DFT results

- FeLaNi₂ (P6₃/mmc, #194): r2SCAN meta-GGA net spin moment 0.00 μB per atom
- In₃Ti₄Zn₂ (C2/m, #12): r2SCAN meta-GGA net spin moment 0.00 μB per atom
- AgBiF5 (C2/c): r2SCAN meta-GGA net spin moment 0.00 μB per atom
- AgMnPt₂ (P4/mmm, #123): r2SCAN meta-GGA net spin moment 0.00 μB per atom
- C₅H₈Cl₃MnNO (P2₁/c, #14): r2SCAN+rVV10 net spin moment 0.00 μB per atom
- AsLa₂Ni₈ (Amm2, #38): r2SCAN meta-GGA net spin moment 0.00 μB per atom
- CrGa₂O₈Pu (Cmmm, #65): r2SCAN+U net spin moment 0.33 μB per atom
- Ba₆O₁₆Rh₅ (Cmce, #64): r2SCAN meta-GGA net spin moment 0.11 μB per atom
- Pt2NiGa (P4/mmm): r2SCAN meta-GGA net spin moment 0.22 μB per atom
- F₁₂Tl₂V₃Zn (C2/m, #12): r2SCAN+U net spin moment 0.39 μB per atom
- CrMnO₁₂P₃Ti (R3c, #161): r2SCAN+U net spin moment 0.11 μB per atom
- RbMnI2Cl (P4/mmm): r2SCAN+U+rVV10 net spin moment 0.00 μB per atom
- ordered Ni₃Sn₀.₅Ge₀.₅ (P4/mmm, #123): r2SCAN meta-GGA net spin moment 0.03 μB per atom
- CuF₆Ti (P1̄, #2): r2SCAN+U net spin moment 0.00 μB per atom
- MoO₄Sr₂ (Pbca, #61): r2SCAN+U net spin moment 0.00 μB per atom
- AsMnTe (P2₁/c, #14): r2SCAN meta-GGA net spin moment 1.33 μB per atom
- Cs₄NpS₈Y₃ (R3̄m, #166): r2SCAN+rVV10 net spin moment 0.00 μB per atom
- GeMn₄S₈ (R3̄m, #166): r2SCAN meta-GGA net spin moment 1.08 μB per atom
- IrSiU (Pnma, #62): r2SCAN meta-GGA net spin moment 0.00 μB per atom
- AlMoO₈Sr₄ (Cmmm, #65): r2SCAN+U net spin moment 0.00 μB per atom
- CrHgNpO₆ (C2/c, #15): r2SCAN+U net spin moment 0.33 μB per atom
- HfTiZn₃ (Cmcm, #63): r2SCAN meta-GGA net spin moment 0.13 μB per atom
- VPd3Pt4 (I4/mmm): r2SCAN meta-GGA net spin moment 0.00 μB per atom
- CuMn₂Sn₂ (Pmma, #51): r2SCAN meta-GGA net spin moment 0.00 μB per atom
- Sr3Co2Ni4P6 (Immm): r2SCAN meta-GGA net spin moment 0.00 μB per atom
- Fe4OF6 (P42/nmc): r2SCAN+U net spin moment 0.00 μB per atom
- CoLaMnP₂ (I4̄m2, #119): r2SCAN meta-GGA net spin moment 0.00 μB per atom
- AgCsO₈Ru₂ (R3̄, #148): r2SCAN meta-GGA net spin moment 0.17 μB per atom
- HfNbRu₂ (P4/mmm, #123): r2SCAN meta-GGA net spin moment 0.06 μB per atom
- O₂Sc₄Si₃Y₂ (I4/mmm, #139): r2SCAN meta-GGA net spin moment 0.07 μB per atom
- Fe₃MnP₄ (Pm, #6): r2SCAN meta-GGA net spin moment 0.00 μB per atom
- CrMn₃V₄ (P4/mmm, #123): r2SCAN meta-GGA net spin moment 0.13 μB per atom